Simulation summary

compound & symmetry & system & functional & remark & result & experimental value \\
\hline
Ga1 O4 Sc1 Zn1 & R3m & - & DFT-LDA & - & hole effective mass mh* harmonically averaged over directions 0.806 mₑ & - \\
Mo1 N4 Ti1 Zr2 & I-4m2 & (001) in-plane biaxial strain of +1% & DFT (r2SCAN) & - & volume per atom 11.1 Å^3/atom & - \\
LaNbO4 & I41/a & +1.5% biaxial strain in the (001) plane & DFT (PBE) & - & lattice parameter a 5.514 Å; cell length c 11.59 Å; mass per unit volume 5.578 g cm⁻³; mean NN distance 1.986 Å; minimum first-shell coordination distance d_min of Nb 1.879 Å; longest Nb–neighbour distance in the first coordination sphere 1.879 Å & unstrained LaNbO4 (monoclinic, C2/c): density 5.906 g/cm³ (powder, X-ray density, XRD unit cell) \\
YB2 & P6/mmm & on the lattice of ScB2 & LAK & - & theoretical bandgap 0.00 eV & unstrained YB2 (phase not stated): band gap 0 eV (metallic, no gap) \\
Co3 Mn1 & R-3m & (0001) in-plane biaxial strain of -1% & MEAM (force field) & - & volume per atom 11.0 Å^3/atom & - \\
As1 Cl1 Mg1 Zn1 & - & isolated sheet, both in-plane lattice constants changed by +0.5% & PBEsol+D3(BJ) & - & theoretical bandgap 0.78 eV & - \\
Al1 Ga3 P4 & Pmm2 & ε_[001] = -3%, uniaxial & DFT (PBE) & - & volume per atom 20.6 Å^3/atom & - \\
Cu1 F8 Sb1 Sn2 & P4mm & - & PET-MAD-S 1.6 (machine-learned potential) & doubtful: it includes the strain energy of another functional's geometry & enthalpy of formation -2.10 eV per atom & - \\